Computed values

- Ag₂CdSiTe₄ (I-42m), temperature: 300, bands: hse06, carriers: holes, doping: 19: AMSET without the carriers' screening of phonons (r2SCAN's bands fitted to HSE06's, with spin-orbit coupling) Seebeck coefficient calculated with AMSET at 300 K and a hole concentration of 10¹⁹ cm⁻³ 220 uV/K, (S²σ)_max for hole doping (AMSET, T = 300 K) 9.2 μW/(cm K²), maximum p-type power factor along the best axis at 300 K from AMSET 9.7 μW/(cm K²), thermoelectric power factor (PF) anisotropy ratio, best/worst axis, with hole doping optimized for the best axis (AMSET, T = 300 K) 1.1, figure of merit zT at 300 K and optimal hole doping, using an assumed value of κ_l 0.19
- CsCuO (Cmcm), temperature: 300, bands: hse06, carriers: holes, doping: 19: AMSET without the carriers' screening of phonons (r2SCAN's bands fitted to HSE06's, with spin-orbit coupling) Seebeck coefficient calculated with AMSET at 300 K and a hole concentration of 10¹⁹ cm⁻³ 382 uV/K, (S²σ)_max for hole doping (AMSET, T = 300 K) 2.8 μW/(cm K²), maximum p-type power factor along the best axis at 300 K from AMSET 8.9 μW/(cm K²), thermoelectric power factor (PF) anisotropy ratio, best/worst axis, with hole doping optimized for the best axis (AMSET, T = 300 K) 1000, figure of merit zT at 300 K and optimal hole doping, using an assumed value of κ_l 0.07
- AgSe (Pa-3), temperature: 300, bands: hse06, carriers: holes, doping: 19: AMSET without the carriers' screening of phonons (r2SCAN's bands fitted to HSE06's, with spin-orbit coupling) Seebeck coefficient calculated with AMSET at 300 K and a hole concentration of 10¹⁹ cm⁻³ 549 uV/K, (S²σ)_max for hole doping (AMSET, T = 300 K) 17.0 μW/(cm K²), maximum p-type power factor along the best axis at 300 K from AMSET 17.0 μW/(cm K²), thermoelectric power factor (PF) anisotropy ratio, best/worst axis, with hole doping optimized for the best axis (AMSET, T = 300 K) 1.0, figure of merit zT at 300 K and optimal hole doping, using an assumed value of κ_l 0.44
- SnTe (Pnma), temperature: 300, bands: hse06, carriers: holes, doping: 19: AMSET without the carriers' screening of phonons (r2SCAN's bands fitted to HSE06's, with spin-orbit coupling) Seebeck coefficient calculated with AMSET at 300 K and a hole concentration of 10¹⁹ cm⁻³ 196 uV/K, (S²σ)_max for hole doping (AMSET, T = 300 K) 13.5 μW/(cm K²), maximum p-type power factor along the best axis at 300 K from AMSET 21.2 μW/(cm K²), thermoelectric power factor (PF) anisotropy ratio, best/worst axis, with hole doping optimized for the best axis (AMSET, T = 300 K) 5.8, figure of merit zT at 300 K and optimal hole doping, using an assumed value of κ_l 0.31
- NaTaSe2 (P63/mmc), temperature: 300, bands: hse06, carriers: holes, doping: 19: AMSET without the carriers' screening of phonons (r2SCAN's bands fitted to HSE06's, with spin-orbit coupling) Seebeck coefficient calculated with AMSET at 300 K and a hole concentration of 10¹⁹ cm⁻³ 312 uV/K, (S²σ)_max for hole doping (AMSET, T = 300 K) 24.5 μW/(cm K²), maximum p-type power factor along the best axis at 300 K from AMSET 33.1 μW/(cm K²), thermoelectric power factor (PF) anisotropy ratio, best/worst axis, with hole doping optimized for the best axis (AMSET, T = 300 K) 4.2, figure of merit zT at 300 K and optimal hole doping, using an assumed value of κ_l 0.54
- Au3TaTe4 (P-43m), temperature: 300, bands: hse06, carriers: holes, doping: 19: AMSET without the carriers' screening of phonons (r2SCAN's bands fitted to HSE06's, with spin-orbit coupling) Seebeck coefficient calculated with AMSET at 300 K and a hole concentration of 10¹⁹ cm⁻³ 227 uV/K, (S²σ)_max for hole doping (AMSET, T = 300 K) 15.0 μW/(cm K²), maximum p-type power factor along the best axis at 300 K from AMSET 15.0 μW/(cm K²), thermoelectric power factor (PF) anisotropy ratio, best/worst axis, with hole doping optimized for the best axis (AMSET, T = 300 K) 1.0, figure of merit zT at 300 K and optimal hole doping, using an assumed value of κ_l 0.36
- Ga2GeTe (I-42d), temperature: 300, carriers: holes, doping: 19: AMSET in r2SCAN with spin-orbit coupling Seebeck coefficient calculated with AMSET at 300 K and a hole concentration of 10¹⁹ cm⁻³ 220 uV/K
- half-Heusler FeTiTe, temperature: 300, bands: hse06, carriers: holes, doping: 19: AMSET without the carriers' screening of phonons (r2SCAN's bands fitted to HSE06's, with spin-orbit coupling) Seebeck coefficient calculated with AMSET at 300 K and a hole concentration of 10¹⁹ cm⁻³ 440 uV/K, (S²σ)_max for hole doping (AMSET, T = 300 K) 50.6 μW/(cm K²), maximum p-type power factor along the best axis at 300 K from AMSET 50.6 μW/(cm K²), thermoelectric power factor (PF) anisotropy ratio, best/worst axis, with hole doping optimized for the best axis (AMSET, T = 300 K) 1.0, figure of merit zT at 300 K and optimal hole doping, using an assumed value of κ_l 0.91